First-principles data

Q: What does r2SCAN meta-GGA give for an O atom (bonded to 1 Ga and 3 Zn; 3.80 Å from the defect) at an O vacancy holding two H (charge 0; as two H on metals; the missing O was bonded to 1 In, 1 Ga and 1 Zn; nearest metals Zn at 2.6 Å, In at 2.6 Å, Ga at 2.7 Å, Zn at 2.9 Å and Zn at 3.2 Å) in low-density amorphous InGaZnO4 (5.53 g/cm³) (remark: such values missed their lab check; a learned potential made the glass)?
A: The ¹⁷O QCC (C_Q) is 2.38 MHz and the asymmetry parameter η of the electric field gradient tensor is 0.17.